Simulation summary

* gas-phase fragmentation [SiCl$_3$(NiPr$_2$)]⁺ → [SiCl$_3$]⁺ + NiPr$_2$: ωB97M-V//ωB97X-D3(BJ) (remark: not checked against measurements) 0 K dissociation energy 3.71 eV
* NO adsorbed on the Si-terminated CoSi$_2$(111) surface: r2SCAN+rVV10//rev-vdW-DF2 (remark: the same calculation in rev-vdW-DF2 missed its lab check) ΔE$_{ads}$ (negative for stable adsorption) -1.70 eV, energy of formation from NH$_3$(g), H$_2$O(g) and H$_2$(g) 2.76 eV
* bare W(110), reaction Hf(OiPr)4 → Hf(OiPr)3* + OiPr* (Hf(OiPr)4 = tetraisopropoxohafnium) at a full inhibitor layer of acetic acid (bound by AcOH → C2H3O2* + ½ H2; 7.4 per nm²), less one molecule per cell,, 1.48 nm² cell: rev-vdW-DF2//r2SCAN+rVV10 (remark: not checked against measurements; the inhibitors move aside, over an unknown barrier) energy change of reaction from isolated reactants to adsorbed products 1.79 eV
* reaction Cu(iPr-amd)* → Cu* + iPr-amd* on Al-terminated θ-CuAl2(001) precovered with 15.9 Al per nm², 1.83 nm² cell, iPr-amd: N,N'-diisopropylacetamidinate: rev-vdW-DF2 (remark: the barrier may be too high, as the path starts above the reactants' lowest state; the saddle has no imaginary mode on a rigid slab) Cu-N bond length in the transition state (breaking bond) 2.49 angstrom, zero-point energy contribution to the forward activation barrier -0.04 eV
* CoCp2 adsorbed on amorphous HfO2 with 6.7 OH per nm², molecular adsorption, coverage 0.84 nm⁻²: r2SCAN+rVV10 (remark: one small patch, and a learned potential made the glass) sum of the net atomic Bader charges over the adsorbate 0.00 e, adsorption-induced change in vacuum level, ΔE$_{vac}$ -0.05 eV, absolute value of the Hirshfeld magnetic moment on the adsorbate 0.98 μ_B
* reaction of [Ge(OH)$_6$]²⁻ with C$_6$H$_8$O$_7$ in water to give [Ge(C$_6$H$_4$O$_7$)(OH)$_2$(H$_2$O)]²⁻ plus 3 H$_2$O, ligand, in any protonation state: citrate: ωB97M-V/SMD//B3LYP-D4 with 12 explicit outer waters (remark: not checked against measurements, and ωB97M-V/SMD's mean absolute error on binding constants is 1.8 log units) log_10 K (25 °C) 16.6, standard reaction Gibbs energy at 25 °C -94.9 kJ/mol
* gaseous Zr(OiPr)3, name: triisopropoxozirconium: binary-encounter-Bethe (BEB) theory on Hartree-Fock orbitals with an ωB97M-V threshold (remark: not checked against measurements; Hartree-Fock's electronic state may differ from DFT's) k$_{iz}$ (Maxwellian, T$_e$ = 2 eV) 1.5e-15 m³/s, k$_{iz}$ (Maxwellian, T$_e$ = 3 eV) 7.6e-15 m³/s, k$_{iz}$ (Maxwellian, T$_e$ = 5 eV) 4.1e-14 m³/s, k$_{iz}$ (Maxwellian, T$_e$ = 10 eV) 2.1e-13 m³/s
* polar orthorhombic Hf$_{0.25}$Zr$_{0.75}$O$_2$ with Ce substituting for 3.12% of the cations, unstressed, one Zr$_{24}$Hf$_7$CeO$_{64}$ SQS, +P to −P along the lowest unconstrained path located, 32 f.u. switched: DFT-LDA (remark: not checked against measurements; its saddle is one of uniform reversal) polarization switching barrier 35.9 meV per formula unit
* thermal CoSi ALD with the precursor [Co(tmeda)Cl$_2$] pulsed before the co-reactant SiH$_2$Cl$_2$ on the mixed Co–Si termination of CoSi(100), doses: 10 Pa for 2 s then 100 Pa for 10 s, with 5 s purges, tmeda: tetramethylethylenediamine: a mean-field microkinetic model on optB88-vdW//rev-vdW-DF2 (worse than guessing on published processes) (remark: this model missed its lab check; growth from the precursor alone may be false; the precursor already loosens a ligand as it lands; the model has no sink for the precursor's carbon, so any that stays limits growth; some by-products' volatility is assumed; self-limited growth, off the film's composition; the amount may depend on the film's assumed reach) net per-cycle Co growth at 300 °C 18 atoms/nm², net per-cycle Si growth at 300 °C 36 atoms/nm²
* the reaction TiI4* → TiI3* + I* on Si-terminated C49-TiSi2(021) (axes a < c < b): r2SCAN+rVV10//rev-vdW-DF2 (remark: the same calculation in rev-vdW-DF2 missed its lab check; the surface itself rearranges; the saddle has no imaginary mode on a rigid slab; it probably has a faster way to split) transition-state energy relative to the adsorbed reactant 0.08 eV
* the gas-phase reaction Ge(dmamp)2 → Ge(dmamp) + dmamp, dmamp: 1-dimethylamino-2-methyl-2-propoxo: ωB97M-V//PBE0-D3(BJ) (remark: not checked against measurements) BDE at 298 K 405.0 kJ/mol, Gibbs free energy change of the reaction at 298 K and 1 bar 337 kJ/mol, Gibbs free energy change of the reaction at 500 K and 1 bar 289 kJ/mol, Gibbs free energy change of the reaction at 700 K and 1 bar 241 kJ/mol
* rutile titanium(IV) oxide (space group #136), point defect Al$_{Ti}$: DD-RSH-CAM (remark: this method missed its lab check on levels) zero-phonon line (ZPL) for electron capture at q = 0 3.11 eV, Franck–Condon relaxation energy on electron trapping by the 0 charge state 1.59 eV, avg. phonon energy (e⁻ capture at q = 0) 60 meV, Huang–Rhys factor (lower bound) for electron capture in the 0 charge state 26.5, classical electron capture barrier ΔE$_b$ (initial charge 0) 0.37 eV, E$_{em}$ (radiative e⁻ capture, initial charge 0) 1.52 eV